Calculated properties

When MoOCl4 adsorbed on a full inhibitor layer of aniline (bound by aniline → C6H6N* + ½ H2; 2.7 per nm²) on clean (110) surface of tungsten (1.48 nm² cell, gas at 10 Pa) is calculated with transition-state theory on optB88-vdW//r²SCAN+rVV10 (remark: not checked against measurements; the inhibitors move aside, over an unknown barrier; with estimated vibrations), the log10 of the equilibrium fractional coverage by the intact molecule, ignoring reactions (400 °C) is 0.0.
We ran transition-state theory on r²SCAN+rVV10 on the reaction RuO4 → RuO3* + O* at a full inhibitor layer of benzenethiol (bound by PhSH → C6H5S* + ½ H2; 1.9 per nm²), less one molecule per cell, on clean (0001) surface of ruthenium (1.57 nm² cell, gas at 10 Pa) (remark: not checked against measurements; from a constrained structure, not a true saddle; with estimated vibrations) and found that its log10 of the net rate per site in s⁻¹, ignoring competing reactions (150 °C) is 4.3, its log10 of the net rate per site in s⁻¹, ignoring competing reactions (250 °C) is 4.3 and its log10 of the net rate per site in s⁻¹, ignoring competing reactions (350 °C) is 4.2.